Computed values

formula & space group & case & theory & result \\
\hline
CrB-type VB & - & (110) facet, top layer V, then B & r²SCAN & outward relaxation of surface V atoms relative to the slab center -0.19 Å \\
Pt2Bi2O7 & Fd-3m & (100) facet, top layer half a plane of Bi2Pt2, then O & r²SCAN & outward relaxation of surface Bi atoms relative to the slab center -0.26 Å; outward relaxation of surface Pt atoms relative to the slab center -0.79 Å \\
ZnCaSrAs2 & Cmc21 & (010) facet, top layer Sr, then As & r2SCAN+rVV10 & outward relaxation of surface Sr atoms relative to the slab center -0.23 Å \\
delafossite ScAgO2 & - & (11-20) facet, top layer ScAgO2, then ScAgO2 & r²SCAN & outward relaxation of surface Ag atoms relative to the slab center -0.15 Å; outward relaxation of surface Sc atoms relative to the slab center -0.19 Å; outward relaxation of surface O atoms relative to the slab center -0.06 Å \\
SmAu2In & Fm-3m & (100) surface, ending in half a plane of Au over SmIn & r²SCAN & outward relaxation of surface Au atoms relative to the slab center -0.27 Å \\
pyroxmangite (MnSiO3) & - & (01-1) facet, top layer O (out of MnSiO4), then Mn, O, MnSiO3 (out of MnSiO4), O, MnSi, MnO2, 2 O, MnSi2O2, O, MnO3 and MnSi2 & r2SCAN+U & outward relaxation of surface O atoms relative to the slab center 0.08 Å \\
Ag2CrO6P & C2/m & (201) facet, top layer Ag2O, then 3 O & r²SCAN & outward relaxation of surface O atoms relative to the slab center 0.00 Å; outward relaxation of surface Ag atoms relative to the slab center -0.30 Å \\
Gd2BiO2 & I4/mmm & (001) surface, ending in half a plane of Bi over Gd & r²SCAN & outward relaxation of surface Bi atoms relative to the slab center -0.07 Å \\
Pt2B & Pnnm & (100) surface, ending in half a plane of B over 2 Pt & r²SCAN & outward relaxation of surface B atoms relative to the slab center -0.71 Å \\
Cr2CoSe4 & C2/m & (20-1) facet, top layer Se, then Cr & r²SCAN & outward relaxation of surface Se atoms relative to the slab center 0.02 Å \\
Bi4Y5Se & I4/m & (001) facet, top layer Bi4Y5Se, then Bi4Y5Se & r2SCAN+rVV10 & outward relaxation of surface Se atoms relative to the slab center -0.16 Å; outward relaxation of surface Y atoms relative to the slab center -0.20 Å; outward relaxation of surface Bi atoms relative to the slab center 0.24 Å \\
Zn4AuZr & P6/mmm & (10-10) facet, top layer 2 Zn, then ZrAu & r²SCAN & outward relaxation of surface Zn atoms relative to the slab center -0.02 Å \\